Computed values

Q: What does DFT-r2SCAN give for the (111) surface of BaBi2O6 (space group Fddd) (ending in O over Ba)?
A: The outward relaxation of surface O atoms relative to the slab center is -0.13 Å.

Q: What does DFT-r2SCAN give for the (010) surface of La2AgSn2 (space group C2/m, No. 12) (La2AgSn2 termination above La2AgSn2)?
A: The outward relaxation of surface La atoms relative to the slab center is -0.12 Å and the outward relaxation of surface Ag atoms relative to the slab center is -0.08 Å.

Task: estimate the DFT-r2SCAN result for the (10-12) surface of CaCuSb (space group P63/mmc, No. 194) (CuSb termination above 2 Ca).
Answer: outward relaxation of surface Cu atoms relative to the slab center -0.98 Å and outward relaxation of surface Sb atoms relative to the slab center 0.06 Å

Q: What does r²SCAN+rVV10 give for the (110) surface of rock-salt SrTe (space group Fm-3m) (ending in SrTe over SrTe)?
A: The outward relaxation of surface Sr atoms relative to the slab center is -0.20 Å and the outward relaxation of surface Te atoms relative to the slab center is 0.06 Å.

Task: estimate the DFT-r2SCAN result for the (102) surface of Cu2InGaSe4 (space group I-42m, No. 121) (Se termination above Cu2InGaSe2).
Answer: outward relaxation of surface Se atoms relative to the slab center 0.02 Å

Task: estimate the DFT-r2SCAN result for the (111) surface of LaAuOSe (space group Cmme, No. 67) (a half layer of Au termination above Se).
Answer: outward relaxation of surface Au atoms relative to the slab center 0.21 Å

Q: What does r²SCAN+rVV10 give for the (101) surface of Al2SbP (space group I-42d, No. 122) (a half layer of Al termination above Sb)?
A: The outward relaxation of surface Al atoms relative to the slab center is -0.74 Å.

Q: What does DFT-r2SCAN give for the (10-10) surface of Ba5In2Al2IrO13Cl (space group P63/mmc, No. 194) (Ba4Al2O3Cl termination above 2 O)?
A: The outward relaxation of surface Al atoms relative to the slab center is -0.46 Å and the outward relaxation of surface Cl atoms relative to the slab center is 0.58 Å.

Q: What does DFT-r2SCAN give for the (010) surface of CeRu2B2 (space group Fddd, No. 70) (B termination above CeRu2)?
A: The outward relaxation of surface B atoms relative to the slab center is -0.25 Å.

Q: What does DFT-r2SCAN give for the (110) surface of NaCu(SO4)F (space group C2/c) (ending in O over Na)?
A: The outward relaxation of surface O atoms relative to the slab center is -0.25 Å.

Q: What does DFT-r2SCAN give for the (001) surface of Li4UO5 (space group I4/m, No. 87) (Li4UO5 termination above Li4UO5)?
A: The outward relaxation of surface Li atoms relative to the slab center is -0.16 Å and the outward relaxation of surface U atoms relative to the slab center is 0.03 Å.

Task: estimate the DFT-r2SCAN result for the (11-20) surface of Sr4HfO6 (space group R-3c, No. 167) (2 Sr termination above 2 O).
Answer: outward relaxation of surface Sr atoms relative to the slab center -0.24 Å